Calculations on ScTiN (space group P-6m2, hexagonal) (in the ScZrN lattice) with DFT (r2SCAN) yield a mean distance to the nearest neighbour of 2.363 Å and a mean distance from the Ti site to its first shell of neighbours of 2.973 Å.
Calculations on ZnCdHg<sub>2</sub>S<sub>4</sub> (space group I-4, tetragonal) with DFT (LDA) yield a computed band gap of 0.20 eV.
Calculations on LiMg<sub>2</sub>Hf<sub>3</sub>Ir<sub>6</sub> (space group Immm, orthorhombic) with DFT-PBEsol (remark: without LO-TO splitting) yield a top optical phonon of 415 cm⁻¹.
Calculations on ScInAl2N4 (space group P2/m) with DFT-PBEsol (remark: doubtful) yield a hole mass (harmonic mean over directions) of 0.557 m_e.